Computed values

[r2SCAN+rVV10] shorted thin-film capacitor of wurtzite-structured Al0.67Sc0.33N(0001) with Ru-terminated RuAl(001) as top and bottom electrodes, 8 cation planes thick, ordered alloy with zigzag chains of the rarer cation, CsCl-type RuAl strained to fit the film, abrupt single-domain model, polarized from bottom to top, with one N moved from the film's outermost layer into the electrode at the top interface, one per 83 Å², neutral cell (remark: not checked against measurements; the electrode is strained by up to 5.5%): post-relaxation distance from the vacant lattice site to the closest Sc = 2.00 Å, post-relaxation distance from the vacant lattice site to the closest Ru = 2.30 Å, post-relaxation distance from the vacant lattice site to the closest N = 2.88 Å, post-relaxation distance from the vacant lattice site to the closest Al = 1.83 Å, post-relaxation distance between the moved N and the closest Ru = 2.05 Å, post-relaxation distance between the moved N and the closest Al = 1.86 Å
[r2SCAN+rVV10] short-circuited Mo(110)/wurtzite Al0.67Sc0.33N(0001)/Mo(110) capacitor, 8 cation planes thick, ordered alloy with zigzag chains of the rarer cation, bcc Mo strained to fit the film, abrupt single-domain model, polarized from bottom to top, with one N moved from the film's outermost layer into the electrode at the top interface, one per 83 Å², neutral cell (remark: not checked against measurements): post-relaxation distance from the vacant lattice site to the closest Sc = 2.33 Å, post-relaxation distance from the vacant lattice site to the closest Al = 2.01 Å, post-relaxation distance between the moved N and the closest Mo = 2.02 Å